Simulation summary

## (001) NaAsS₂ surface [#15], 13.7 Å film
DFT-r2SCAN results
conduction band minimum below the vacuum level: 3.89 eV